Calculated properties

AgHg2AlS4 (I-42m, tetragonal) was studied in HSE06, where its lattice thermal conductivity along a at 300 K by the Boltzmann equation in HSE06 equals 0.88 W/(m K), its lattice thermal conductivity along b at 300 K by the Boltzmann equation in HSE06 equals 0.88 W/(m K), its lattice thermal conductivity along c at 300 K by the Boltzmann equation in HSE06 equals 0.71 W/(m K), its free path beyond which half of the heat is carried at 300 K by the Boltzmann equation in HSE06 equals 46.3 nm, its mean lattice thermal conductivity with one isotope of each element at 300 K by the Boltzmann equation in HSE06 equals 0.82 W/(m K) and its share of the heat-carrying phonons' scattering that is by four-phonon collisions at 300 K by the Boltzmann equation in HSE06 equals 34.0 %.

Within HSE06, InSiO3 (P-31m, trigonal) is found to have a lattice thermal conductivity along a at 300 K by the Boltzmann equation in HSE06 of 30.08 W/(m K), a lattice thermal conductivity along b at 300 K by the Boltzmann equation in HSE06 of 30.08 W/(m K), a lattice thermal conductivity along c at 300 K by the Boltzmann equation in HSE06 of 19.27 W/(m K), a free path beyond which half of the heat is carried at 300 K by the Boltzmann equation in HSE06 of 308.4 nm, a mean lattice thermal conductivity with one isotope of each element at 300 K by the Boltzmann equation in HSE06 of 26.54 W/(m K) and a share of the heat-carrying phonons' scattering that is by four-phonon collisions at 300 K by the Boltzmann equation in HSE06 of 3.2 %.